{"compound": "LuSi", "space_group": "Cmcm", "system": "interstitial Si", "method": "r²SCAN + transition-state theory with r²SCAN vibrations", "remark": "this method missed its lab check on diffusion in compounds", "log₁₀ of the defect's own diffusivity parallel to b (cm²/s, not multiplied by defect concentration) at 300 °C": -13.4}
{"compound": "ZrSi2", "space_group": "Cmcm", "system": "interstitial Si", "method": "RPBE + transition-state theory with r²SCAN vibrations", "remark": "the same calculation in r2SCAN missed its lab check on diffusion in compounds", "log₁₀ of the defect's own diffusivity parallel to b (cm²/s, not multiplied by defect concentration) at 300 °C": -10.8}
{"compound": "Os2Al3", "space_group": "I4/mmm", "system": "complex of one Al atom on an Os site and one Os vacancy", "method": "r²SCAN + transition-state theory with r²SCAN vibrations", "remark": "this method missed its lab check on diffusion in compounds; a lower path may exist; uses lower magnetic states in which it wasn't relaxed", "lg D of the migrating defect in the [001] direction (c axis), D in cm² s⁻¹, 300 °C": -28.8}
{"compound": "Pd2Si", "space_group": "P-62m", "system": "interstitial Pd", "method": "PBEsol + transition-state theory with r²SCAN vibrations", "remark": "the same calculation in r2SCAN missed its lab check on diffusion in compounds; the vibrations may not be converged with the k-points; the crystal distorts easily, so it may depend on the cell; may be far off, as the crystal is nearly unstable", "base-10 logarithm of the point-defect diffusivity (cm²/s) at 300 °C for migration within the basal plane": -4.9}
{"compound": "Al3Ir", "space_group": "P63/mmc", "system": "missing Al atom", "method": "RPBE + transition-state theory with r²SCAN vibrations", "remark": "the same calculation in r2SCAN missed its lab check on diffusion in compounds; the crystal distorts easily, so it may depend on the cell", "lg D of the migrating defect in the [001] direction (c axis), D in cm² s⁻¹, 300 °C": -9.1}
{"compound": "Ru2Si", "space_group": "Pnma", "system": "Ru–Si vacancy pair", "method": "r²SCAN + transition-state theory with r²SCAN vibrations", "remark": "this method missed its lab check on diffusion in compounds; its lowest form is 2 × Ru vacancy plus Ru on Si's site; a lower path may exist; uses lower magnetic states in which it wasn't relaxed", "lg D of the migrating defect in the [001] direction (c axis), D in cm² s⁻¹, 300 °C": -19.8}
{"compound": "Al5W", "space_group": "P6322", "system": "missing Al atom", "method": "PBEsol + transition-state theory with r²SCAN vibrations", "remark": "the same calculation in r2SCAN missed its lab check on diffusion in compounds", "lg D of the migrating defect in the [001] direction (c axis), D in cm² s⁻¹, 300 °C": -8.6}
{"compound": "the Al adatom on Al/Rh-terminated CsCl-type RhAl(211)", "system": "ideal cut", "method": "r²SCAN + transition-state theory with r²SCAN vibrations", "remark": "this method missed its lab check on pure metals' adatoms; this ideal face wouldn't be stable in equilibrium", "log10 of the surface-defect hopping diffusivity in cm²/s at 300 °C, transverse to [01-1]": -14.2}
{"compound": "silicon adatom on the silicon-terminated (011) face of C54-phase TiSi2", "system": "top atoms shifted to the lowest form found in the cut's own cell, with a the shortest axis and c the longest", "method": "PBEsol + transition-state theory with r²SCAN vibrations", "remark": "the same calculation in r2SCAN missed its lab check on pure metals' adatoms; its lowest form is Si vacancy plus 2 × Si adatom; a lower path may exist; this form of the face wouldn't be stable in equilibrium", "log10 of the surface-defect hopping diffusivity in cm²/s at 300 °C, transverse to [-100]": -10.3}
{"compound": "Al surface vacancy on C15 Al2Sc(111) (Al-terminated)", "system": "without reconstruction, thermodynamically most stable termination", "method": "PBEsol + transition-state theory with r²SCAN vibrations", "remark": "the same calculation in r2SCAN missed its lab check on pure metals' adatoms", "log10 D_defect (cm²/s) at 300 °C": -6.1, "log10 of the surface mass-transport diffusivity δD (cm³/s) at 100 °C, stoichiometric crystal": -28.3, "log10 of the surface mass-transport diffusivity δD (cm³/s) at 300 °C, stoichiometric crystal": -21.5, "log10 of the surface mass-transport diffusivity δD (cm³/s) at 400 °C, stoichiometric crystal": -19.6}
{"compound": "Rh adatom on RhSi(001) (MnP-type, Si-terminated)", "system": "without reconstruction, thermodynamically most stable termination", "method": "r²SCAN + transition-state theory with r²SCAN vibrations", "remark": "this method missed its lab check on pure metals' adatoms; its lowest form is Si vacancy plus Si adatom plus Rh adatom; a lower path may exist; may depend on the cell's size; this ideal face wouldn't be stable in equilibrium", "log10 of the surface-defect hopping diffusivity in cm²/s at 300 °C, transverse to [010]": -17.8, "decimal logarithm of the thickness-weighted surface mass diffusivity δD in cm³/s at 100 °C, across [010], in the stoichiometric crystal": -39.0, "decimal logarithm of the thickness-weighted surface mass diffusivity δD in cm³/s at 300 °C, across [010], in the stoichiometric crystal": -29.0, "decimal logarithm of the thickness-weighted surface mass diffusivity δD in cm³/s at 400 °C, across [010], in the stoichiometric crystal": -26.2}
{"compound": "Al3Ta", "space_group": "I4/mmm", "system": "complex of one Ta atom on an Al site and one Al vacancy, TiAl3 prototype, Pearson symbol tI8", "method": "PBEsol + transition-state theory with r²SCAN vibrations", "remark": "the same calculation in r2SCAN missed its lab check on diffusion in compounds", "lg D of the migrating defect in the [001] direction (c axis), D in cm² s⁻¹, 300 °C": -17.3}
{"compound": "Ni5Al3", "space_group": "Cmmm", "system": "missing Al atom, in the setting with a < b", "method": "r²SCAN + transition-state theory with r²SCAN vibrations", "remark": "this method missed its lab check on diffusion in compounds; a lower path may exist", "log10 of the defect diffusion coefficient along the a axis in cm²/s at 300 °C": -22.3}
{"compound": "Ni3Si", "space_group": "Pm-3m", "system": "Ni-Si divacancy", "method": "r²SCAN + transition-state theory with r²SCAN vibrations", "remark": "this method missed its lab check on diffusion in compounds; uses lower magnetic states in which it wasn't relaxed", "log10(D_defect / cm² s⁻¹) at 300 °C": -10.8}
{"compound": "Sc_ad on Sc/Si-terminated ScSi(010) (CrB type)", "system": "without reconstruction, thermodynamically most stable termination", "method": "PBEsol + transition-state theory with r²SCAN vibrations", "remark": "the same calculation in r2SCAN missed its lab check on pure metals' adatoms; uses lower magnetic states in which it wasn't relaxed", "log10 of the defect diffusivity along [001] in cm²/s at 300 °C": -4.7, "decimal logarithm of the thickness-weighted surface mass diffusivity δD in cm³/s at 100 °C, [001] direction, in the stoichiometric crystal": -51.5, "decimal logarithm of the thickness-weighted surface mass diffusivity δD in cm³/s at 300 °C, [001] direction, in the stoichiometric crystal": -36.7, "decimal logarithm of the thickness-weighted surface mass diffusivity δD in cm³/s at 400 °C, [001] direction, in the stoichiometric crystal": -32.6}
{"compound": "IrSi", "space_group": "Pnma", "system": "Si on Ir's site paired with one Ir vacancy", "method": "PBEsol + transition-state theory with r²SCAN vibrations", "remark": "the same calculation in r2SCAN missed its lab check on diffusion in compounds; the perfect crystal would probably distort at 0 K; a lower path may exist; the crystal distorts easily, so it may depend on the cell", "lg D of the migrating defect in the [001] direction (c axis), D in cm² s⁻¹, 300 °C": -28.3}
{"compound": "Al3Ni", "space_group": "Pnma", "system": "interstitial Al", "method": "RPBE + transition-state theory with r²SCAN vibrations", "remark": "the same calculation in r2SCAN missed its lab check on diffusion in compounds; its lowest form is Al on Ni's site plus Ni interstitial", "log10 of the defect diffusion coefficient along the a axis in cm²/s at 300 °C": -7.0}
{"compound": "single Al vacancy on Al2Ca(100) (C15 phase, Ca termination)", "system": "without reconstruction, thermodynamically most stable termination", "method": "PBEsol + transition-state theory with r²SCAN vibrations", "remark": "the same calculation in r2SCAN missed its lab check on pure metals' adatoms; its lowest form is Ca vacancy plus Ca on Al's site; this ideal face wouldn't be stable in equilibrium", "log₁₀[D/(cm² s⁻¹)] of the defect itself at 300 °C in the slower of two perpendicular surface directions": -16.6, "log₁₀(δD_s in cm³/s) at 100 °C (slower of two orthogonal surface directions, stoichiometric crystal)": -37.7, "log₁₀(δD_s in cm³/s) at 300 °C (slower of two orthogonal surface directions, stoichiometric crystal)": -27.8, "log₁₀(δD_s in cm³/s) at 400 °C (slower of two orthogonal surface directions, stoichiometric crystal)": -25.1}
{"compound": "single Al vacancy on Al3Nb(001) (D0_22 phase, Al termination)", "system": "without reconstruction, thermodynamically most stable termination", "method": "r²SCAN + transition-state theory with r²SCAN vibrations", "remark": "this method missed its lab check on pure metals' adatoms; uses lower magnetic states in which it wasn't relaxed; this ideal face wouldn't be stable in equilibrium", "log10 D_defect (cm²/s) at 300 °C": -6.0}
{"compound": "vacancy left by removing one Ti atom from the Si/Ti-terminated (001) surface of FeB-type TiSi", "system": "without reconstruction, thermodynamically most stable termination", "method": "r²SCAN + transition-state theory with r²SCAN vibrations", "remark": "this method missed its lab check on pure metals' adatoms; a lower path may exist; may include the magnetism of the slab's underside; uses lower magnetic states in which it wasn't relaxed; this ideal face wouldn't be stable in equilibrium", "log10 of the surface-defect hopping diffusivity in cm²/s at 300 °C, transverse to [010]": -24.8, "decimal logarithm of the thickness-weighted surface mass diffusivity δD in cm³/s at 100 °C, across [010], in the stoichiometric crystal": -57.3, "decimal logarithm of the thickness-weighted surface mass diffusivity δD in cm³/s at 300 °C, across [010], in the stoichiometric crystal": -39.5, "decimal logarithm of the thickness-weighted surface mass diffusivity δD in cm³/s at 400 °C, across [010], in the stoichiometric crystal": -34.6}
{"compound": "HfAl", "space_group": "Cmcm", "system": "Hf on Al's site paired with one Al vacancy", "method": "PBEsol + transition-state theory with r²SCAN vibrations", "remark": "the same calculation in r2SCAN missed its lab check on diffusion in compounds", "log10 of the defect diffusion coefficient along the a axis in cm²/s at 300 °C": -13.6}
{"compound": "the Ni adatom on Si-terminated fluorite NiSi2(111)", "system": "ideal cut, lowest-energy termination", "method": "PBEsol + transition-state theory with r²SCAN vibrations", "remark": "the same calculation in r2SCAN missed its lab check on pure metals' adatoms; a lower path may exist; this ideal face wouldn't be stable in equilibrium", "log10 D_defect (cm²/s) at 300 °C": -16.2}
{"compound": "AuAl", "space_group": "P21/m", "system": "Al on Au's site paired with one Au vacancy, cell with β = 92°", "method": "PBEsol + transition-state theory with r²SCAN vibrations", "remark": "the same calculation in r2SCAN missed its lab check on diffusion in compounds; a lower path may exist; the path runs obliquely to this direction", "log D_defect (D in cm²/s, base 10) at 300 °C across (001)": -13.7}
{"compound": "Al adatom on Al-terminated fluorite PtAl2(111)", "system": "without reconstruction, thermodynamically most stable termination", "method": "RPBE + transition-state theory with r²SCAN vibrations", "remark": "the same calculation in r2SCAN missed its lab check on pure metals' adatoms", "log10 D_defect (cm²/s) at 300 °C": -8.3, "log10 of the surface mass-transport diffusivity δD (cm³/s) at 100 °C, stoichiometric crystal": -24.3, "log10 of the surface mass-transport diffusivity δD (cm³/s) at 300 °C, stoichiometric crystal": -18.9, "log10 of the surface mass-transport diffusivity δD (cm³/s) at 400 °C, stoichiometric crystal": -17.4}